Calculated properties

When Hf2CoAu (P21/m) is calculated with r2SCAN, the density of states within about 0.2 eV of the Fermi level is 0.550 states/eV per atom.

We ran LDA on ZrTiSe2Te2 (P2/m) and found that its density of states within about 0.2 eV of the Fermi level is 0.318 states/eV per atom, its shear modulus (Hill average) is 24.34 GPa, its Young's modulus (Hill average) is 59.93 GPa and its Poisson's ratio (Hill average) is 0.231.

When the (10-11) surface of Ta2Mo5 (R-3m) (7.6 Å film) is calculated with r2SCAN, the density of states within about 0.2 eV of the Fermi level is 0.855 states/eV per atom.

When Nb2Cu3Al(10-10) surface (P63/mmc) (d_slab = 12.8 Å) is calculated with PBEsol, the density of states within about 0.2 eV of the Fermi level is 1.124 states/eV per atom.

We ran HSE06 on the (100) surface of MgAu8Ga2 (C2/m) (14.2 Å film) and found that its density of states within about 0.2 eV of the Fermi level is 0.210 states/eV per atom.

We ran r2SCAN on HfFePtAl(110) surface (F-43m) (d_slab = 4.4 Å) and found that its density of states within about 0.2 eV of the Fermi level is 0.557 states/eV per atom and its largest spin moment on one atom is 2.605 μB.

We ran HSE06 on TiVWMn (F-43m) and found that its density of states within about 0.2 eV of the Fermi level is 0.986 states/eV per atom and its mean Fermi velocity is 4.286 10⁵ m/s.

When Y2ZnIn(110) surface (Fm-3m) (d_slab = 10.3 Å) is calculated with HSE06 (remark: doubtful), the density of states within about 0.2 eV of the Fermi level is 0.728 states/eV per atom.

When the (010) surface of La5CoAu2 (Pbam) (6.2 Å film) is calculated with PBEsol, the density of states within about 0.2 eV of the Fermi level is 1.387 states/eV per atom.

We ran BEEF-vdW on La2Ir2Cu(100) surface (Immm) (d_slab = 6.4 Å) (remark: doubtful) and found that its density of states within about 0.2 eV of the Fermi level is 0.773 states/eV per atom.

We ran PBEsol on HfAuAl(10-10) surface (P-62m) (d_slab = 17.5 Å) and found that its density of states within about 0.2 eV of the Fermi level is 0.551 states/eV per atom.

When the (100) surface of Nb7Ru (I4/mmm) (6.9 Å film) is calculated with HSE06, the density of states within about 0.2 eV of the Fermi level is 0.904 states/eV per atom.

When SrLa4Te5(100) surface (I4/mmm) (d_slab = 9.1 Å) is calculated with HSE06, the density of states within about 0.2 eV of the Fermi level is 0.520 states/eV per atom.

We ran HSEsol+SOC on MoRuGe(11-20) surface (P-6m2) (d_slab = 4.2 Å) and found that its density of states within about 0.2 eV of the Fermi level is 0.476 states/eV per atom.

We ran r2SCAN on CaMgLa2(110) surface (P4/mmm) (d_slab = 5.7 Å) (remark: doubtful) and found that its density of states within about 0.2 eV of the Fermi level is 1.008 states/eV per atom.

We ran r2SCAN on Zr4Al(110) surface (I4/m) (d_slab = 9.9 Å) and found that its density of states within about 0.2 eV of the Fermi level is 1.264 states/eV per atom.